DFT results

HfIrCu (space group Cmcm), -0.8% biaxial strain in the (010) plane / HSE / computed band gap E$_{g}$ 0.0 eV
PtLi$_{2}$K$_{2}$O$_{4}$ (space group C2/m, monoclinic), uniaxially strained by +0.5% along [001] / HSE / computed band gap E$_{g}$ 3.1 eV
rutile-type tungsten(IV) oxide, biaxially strained by -1% in the (100) plane / TM / computed band gap E$_{g}$ 0.0 eV
Ti$_{3}$PbBaO$_{8}$ (space group Cm, monoclinic) / GGA-PBEsol / computed band gap E$_{g}$ 2.2 eV
RhNiCuSn (space group F-43m) / HSE / computed band gap E$_{g}$ 0.0 eV
GeSiO4 (space group Cmmm), +1.6% biaxial strain in the (010) plane, other dimensions held / MN12-SX / computed band gap E$_{g}$ 4.8 eV
Al$_{3}$Rh$_{2}$Mn (space group P4/mmm, tetragonal), biaxially strained by -0.75% in the (001) plane / HISS / computed band gap E$_{g}$ 0.0 eV
YHBrI (space group P6$_{3}$mc, hexagonal), +2% strain along the [0001] axis, no transverse cell relaxation / RS-DDH / computed band gap E$_{g}$ 4.6 eV
lead zirconium oxide (space group R$\bar{3}$, rhombohedral) / DD-RSH-CAM / computed band gap E$_{g}$ 4.5 eV
Ba2ZrHfO6 (space group Fm-3m) / GGA-PBEsol / computed band gap E$_{g}$ 3.4 eV
Ca2Ta2O7 (space group C2/m) / mBJ / computed band gap E$_{g}$ 5.9 eV
YTaAs (space group I4/mmm), +2.25% biaxial strain in the (001) plane, other dimensions held / HSE / computed band gap E$_{g}$ 0.0 eV
NiFe$_{2}$Mn (space group I4/mmm, tetragonal) / PBEsol+DMFT / computed band gap E$_{g}$ 0.0 eV
AlB5N6 (space group P3m1) / optB86b-vdW / computed band gap E$_{g}$ 3.4 eV
ordered As$_{2}$Se$_{1.5}$Te$_{1.5}$ (space group Cm, monoclinic), keeping the Sb$_{4}$Se$_{3}$Te$_{3}$ lattice / HSE06+D3 / computed band gap E$_{g}$ 0.5 eV; vs observed: unstrained As2Se1.5Te1.5 (alloy, amorphous): optical gap = 0.94 eV (optical absorption edge)
trititanium tetranitride (space group C2/m, monoclinic) / HSEsol / computed band gap E$_{g}$ 1.1 eV; vs observed: Ti3N4 (phase not stated): optical gap = 0.93 eV